Calculations on interstitial H in alpha-Al2O3 in R-3c (charge -1, no free-carrier scattering, 1e20 defects/cm³, 300 K, relaxation-time approximation) with PBEsol (partly with r²SCAN force constants) + T-matrix and Boltzmann transport (remark: the same calculation in r2SCAN missed its lab check on dopants that give free carriers; the defect's scattering is probably a little low) yield a phonon frequency (below which 50% of the heat is carried) of 4.4 THz and a phonon mean free path (below which 50% of the heat is carried) of 55 nm.